First-principles data

RPBE gives the (31-1) surface of HfNbC2 in C2/m a non-dissociative CO adsorption energy with the RPBE functional of -0.49 eV.
RPBE gives the (0 1 0) Mn4FeGe surface in Cmmm a non-dissociative CO adsorption energy with the RPBE functional of -1.42 eV.
RPBE gives the (0 0 1) Hf5Ru3 surface in P4/mmm a non-dissociative CO adsorption energy with the RPBE functional of -3.39 eV.